{"formula": "Cu2CdGeS2Se2", "sg": "Fmm2, no. 42", "xc": "r2SCAN", "mean atomic volume [Å³/atom]": 21.4}